First-principles data

gaseous MoHCl3 (name: trichlorohydridomolybdenum) was studied in r2SCAN-D4//ωB97X-D3(BJ) (remark: not checked against measurements), where its IE_v equals 8.86 eV, its adiabatic ionization energy (AIE) equals 8.75 eV, its VEA equals 1.58 eV, its adiabatic electron affinity (AEA) equals 2.28 eV and its first VDE of the corresponding monoanion equals 2.87 eV.
Within CCSD(T)//ωB97X-D3(BJ), gaseous GeH3(NMe2) (name: (dimethylamino)germane) (remark: not checked against measurements) is found to have an IE_v of 8.41 eV and an adiabatic ionization energy (AIE) of 7.82 eV.